Computed values

PtNiS$_{2}$ in R3m, no. 160 by DFT (PBE) → density of states N(E) averaged over approximately E$_{F}$ ± 0.2 eV 0.594 states/eV per atom, average band velocity magnitude at E$_{F}$ 4.717 10⁵ m/s
CaLi$_{2}$, (10$\bar{1}$0)-oriented film, about 11 Å thick, with barium in place of the outermost calcium by DFT (PBEsol) → density of states N(E) averaged over approximately E$_{F}$ ± 0.2 eV 0.838 states/eV per atom
TiSb$_{2}$ in I4/mcm, no. 140, (101)-oriented surface, d$_{slab}$ = 10.8 Å by DFT (PBE) → density of states N(E) averaged over approximately E$_{F}$ ± 0.2 eV 0.624 states/eV per atom
NiCuAl$_{3}$ in P3m1, no. 156, (11$\bar{2}$0)-oriented surface, d$_{slab}$ = 8.2 Å by DFT (PBE) → density of states N(E) averaged over approximately E$_{F}$ ± 0.2 eV 0.334 states/eV per atom